Relaxed structures from a DFT study of Ga on Mg's site next to Ga on Mg's site in MgO (Fm-3m)

They can include metastable forms, forms that only their symmetry keeps from distorting, and reference structures, such as a clean host or a free molecule. Many lattices were held, and may come from another functional. Learned potentials proposed many of the starting structures, and made any amorphous part.

A supercell with the defect (2 Ga, 78 Mg and 80 O atoms, charge +1, net moment 1 μB), relaxed in HSE06:
160
Lattice="4.2038 8.4076 -8.4076 8.4076 8.4076 4.2038 8.4076 -8.4076 4.2038" pbc="T T T"
Mg 4.201 6.304 -6.307
O 6.305 6.295 -6.31
Mg 8.41 6.311 -6.299
Mg 6.307 8.403 -6.306
O 8.407 8.408 -6.304
O 8.41 2.105 -4.202
Mg 10.511 2.102 -4.208
O 2.103 4.204 -4.205
Mg 4.201 4.204 -4.201
O 6.305 4.204 -4.201
Mg 8.406 4.204 -4.204
O 10.509 4.204 -4.208
O 4.203 6.301 -4.204
Mg 6.308 6.303 -4.2
O 8.41 6.303 -4.202
Mg 10.511 6.306 -4.207
O 6.311 8.398 -4.202
Mg 8.412 8.403 -4.202
O 10.512 8.405 -4.203
O 8.412 10.508 -4.204
Mg 10.51 10.503 -4.201
O 10.516 12.611 -4.211
Mg 12.594 12.612 -4.187
Mg 6.306 0.004 -2.101
O 8.407 0 -2.102
Mg 10.508 -0.004 -2.103
O 12.612 -0.01 -2.109
O 2.102 2.104 -2.104
Mg 4.204 2.106 -2.099
O 6.303 2.101 -2.1
Mg 8.401 2.099 -2.103
O 10.514 2.115 -2.093
Mg 12.616 2.076 -2.121
O 14.712 2.102 -2.102
O 4.205 4.204 -2.101
Mg 6.299 4.204 -2.107
O 8.406 4.204 -2.102
Mg 10.494 4.204 -2.125
O 12.619 4.204 -2.14
Mg 14.743 4.204 -2.133
O 6.303 6.306 -2.1
Mg 8.401 6.309 -2.102
O 10.514 6.292 -2.092
Mg 12.616 6.331 -2.121
O 14.712 6.305 -2.103
Mg 6.305 8.403 -2.101
O 8.407 8.408 -2.101
Mg 10.509 8.411 -2.102
O 12.612 8.416 -2.108
Mg 14.715 8.412 -2.101
O 16.814 8.407 -2.101
Mg 8.411 10.509 -2.101
O 10.511 10.511 -2.102
Mg 12.609 10.511 -2.102
O 14.713 10.52 -2.106
Mg 16.817 10.505 -2.096
Mg 10.509 12.612 -2.096
O 12.617 12.611 -2.106
Mg 14.709 12.611 -2.076
O 16.805 12.611 -2.101
Ga 12.677 4.204 -0.065
Mg 6.306 -2.1 0.005
O 8.406 -2.102 -0.002
Mg 10.506 -2.108 -0.001
O 2.1 -0.008 -0.01
Mg 4.204 0.001 0.003
O 6.304 -0.003 -0.001
Mg 8.402 -0.004 -0.003
O 10.505 0.002 0.008
Mg 12.613 -0.031 -0.002
O 12.617 2.044 -0.005
Mg 2.103 2.101 -0.005
O 4.203 2.101 0.001
Mg 6.299 2.094 -0.002
O 8.4 2.098 0.005
Mg 10.5 2.088 -0.015
Mg 14.731 2.075 -0.004
Mg 4.205 4.204 -0.006
O 6.304 4.204 0.01
Mg 8.358 4.204 -0.016
O 14.748 4.204 -0.008
Mg 16.842 4.204 -0.001
Mg 6.299 6.313 -0.002
O 8.399 6.309 0.005
Mg 10.499 6.318 -0.014
Mg 14.731 6.332 -0.004
O 16.819 6.307 0
Mg 18.917 6.312 0.003
O 12.617 6.36 -0.004
Mg 8.403 8.411 -0.003
O 10.506 8.404 0.008
Mg 12.614 8.437 -0.002
O 14.718 8.417 0.001
Mg 16.82 8.413 0.002
O 18.92 8.41 0
Mg 10.507 10.515 -0.001
O 12.611 10.514 0
Mg 14.716 10.512 0.004
O 10.408 4.204 0.081
Mg 6.309 -4.204 2.104
O 8.408 -4.204 2.097
Mg 10.513 -4.204 2.097
O 6.306 -2.102 2.102
Mg 8.407 -2.101 2.098
O 10.509 -2.105 2.1
Mg 12.611 -2.106 2.104
Mg 6.304 -0.003 2.102
O 8.416 0.008 2.102
Mg 10.51 -0.024 2.1
O 12.602 0.003 2.106
Mg 4.205 2.098 2.101
O 6.31 2.109 2.103
Mg 8.388 2.088 2.101
Mg 12.626 2.087 2.111
O 14.705 2.114 2.097
O 10.51 2.177 2.1
O 4.207 4.204 2.1
Mg 6.284 4.204 2.103
O 8.464 4.204 2.115
Ga 10.504 4.203 2.104
Mg 14.737 4.204 2.119
O 16.819 4.204 2.101
O 10.51 6.231 2.1
O 6.309 6.298 2.103
Mg 8.388 6.32 2.101
Mg 12.626 6.32 2.112
O 14.705 6.294 2.098
Mg 16.818 6.306 2.103
O 18.918 6.304 2.102
O 8.416 8.4 2.102
Mg 10.51 8.432 2.1
O 12.602 8.404 2.106
O 12.531 4.204 2.2
O 10.495 4.204 4.144
O 8.409 -6.31 4.199
Mg 8.411 -4.204 4.173
O 10.514 -4.204 4.197
O 8.409 -2.098 4.199
Mg 10.511 -2.101 4.199
O 12.61 -2.101 4.205
Mg 8.406 0.002 4.201
O 10.508 0.008 4.194
Mg 12.612 -0.002 4.207
O 14.711 0.003 4.203
O 8.411 2.105 4.198
Mg 10.508 2.089 4.221
O 12.605 2.1 4.21
Mg 14.714 2.1 4.209
O 16.813 2.102 4.202
O 14.712 4.204 4.205
Mg 16.819 4.204 4.207
O 8.411 6.302 4.198
Mg 10.509 6.319 4.221
O 12.605 6.308 4.211
Mg 8.406 8.405 4.201
Mg 12.623 4.203 4.252
Mg 12.613 -2.098 6.305
Mg 14.712 0.003 6.306
O 14.714 2.102 6.305
Mg 16.815 2.101 6.302
